First-principles data

Q: What does r2SCAN give for orthorhombic NbAs (space group Cmcm, #63)?
A: The imaginary dielectric function ε2 (interband only) at 3 eV is 16 and the imaginary dielectric function ε2 (interband only) at 5 eV is 14.

Task: estimate the r2SCAN+rVV10 result for tetragonal SrLa2GaN (space group P4/mmm, #123).
Answer: imaginary dielectric function ε2 (interband only) at 3 eV 7.8 and imaginary dielectric function ε2 (interband only) at 5 eV 5.8

Task: estimate the r2SCAN result for tetragonal LaY2Pt2 (space group P4/mbm, #127).
Answer: imaginary dielectric function ε2 (interband only) at 0.5 eV 101, imaginary dielectric function ε2 (interband only) at 0.75 eV 51, imaginary dielectric function ε2 (interband only) at 1 eV 32, imaginary dielectric function ε2 (interband only) at 1.25 eV 29, imaginary dielectric function ε2 (interband only) at 1.5 eV 25 and imaginary dielectric function ε2 (interband only) at 2 eV 17

Q: What does r2SCAN give for Ba2Au5Zn5 (space group Amm2)?
A: The imaginary dielectric function ε2 (interband only) at 0.5 eV is 84, the imaginary dielectric function ε2 (interband only) at 0.75 eV is 59, the imaginary dielectric function ε2 (interband only) at 1 eV is 40, the imaginary dielectric function ε2 (interband only) at 1.25 eV is 33, the imaginary dielectric function ε2 (interband only) at 1.5 eV is 24 and the imaginary dielectric function ε2 (interband only) at 2 eV is 15.

Q: What does r2SCAN give for tetragonal TiRh2Pd (space group P4/mmm, #123)?
A: The imaginary dielectric function ε2 (interband only) at 0.5 eV is 24, the imaginary dielectric function ε2 (interband only) at 0.75 eV is 46, the imaginary dielectric function ε2 (interband only) at 1 eV is 35, the imaginary dielectric function ε2 (interband only) at 1.25 eV is 33, the imaginary dielectric function ε2 (interband only) at 1.5 eV is 42 and the imaginary dielectric function ε2 (interband only) at 2 eV is 45.

Q: What does r2SCAN give for tetragonal BaAg2BSe4 (space group I-42m, #121)?
A: The imaginary dielectric function ε2 (interband only) at 3 eV is 2.0 and the imaginary dielectric function ε2 (interband only) at 5 eV is 5.8.

Q: What does r2SCAN give for FeAu (space group P4/mmm)?
A: The imaginary dielectric function ε2 (interband only) at 3 eV is 10 and the imaginary dielectric function ε2 (interband only) at 5 eV is 6.9.

Task: estimate the r2SCAN result for tetragonal Cu2PdSi (space group I-4m2, #119).
Answer: imaginary dielectric function ε2 (interband only) at 3 eV 9.3 and imaginary dielectric function ε2 (interband only) at 5 eV 7.5

Q: What does r2SCAN+rVV10 give for tetragonal ordered YTe0.8Se0.2 (space group I4/mmm, #139)?
A: The imaginary dielectric function ε2 (interband only) at 3 eV is 2.9 and the imaginary dielectric function ε2 (interband only) at 5 eV is 9.5.

Task: estimate the r2SCAN result for monoclinic Mg3RhIn3 (space group C2/m, #12).
Answer: imaginary dielectric function ε2 (interband only) at 0.5 eV 86, imaginary dielectric function ε2 (interband only) at 0.75 eV 61, imaginary dielectric function ε2 (interband only) at 1 eV 48, imaginary dielectric function ε2 (interband only) at 1.25 eV 37, imaginary dielectric function ε2 (interband only) at 1.5 eV 34 and imaginary dielectric function ε2 (interband only) at 2 eV 24

Task: estimate the r2SCAN+rVV10 result for anti-ReO3-type Na3N.
Answer: imaginary dielectric function ε2 (interband only) at 0.5 eV 8.1, imaginary dielectric function ε2 (interband only) at 0.75 eV 6.8, imaginary dielectric function ε2 (interband only) at 1 eV 6.0, imaginary dielectric function ε2 (interband only) at 1.25 eV 5.2, imaginary dielectric function ε2 (interband only) at 1.5 eV 4.7 and imaginary dielectric function ε2 (interband only) at 2 eV 3.6

Task: estimate the r2SCAN result for rhombohedral PdCu3Au3 (space group R-3, #148).
Answer: imaginary dielectric function ε2 (interband only) at 0.5 eV 31, imaginary dielectric function ε2 (interband only) at 0.75 eV 10, imaginary dielectric function ε2 (interband only) at 1 eV 5.6, imaginary dielectric function ε2 (interband only) at 1.25 eV 6.4, imaginary dielectric function ε2 (interband only) at 1.5 eV 10 and imaginary dielectric function ε2 (interband only) at 2 eV 12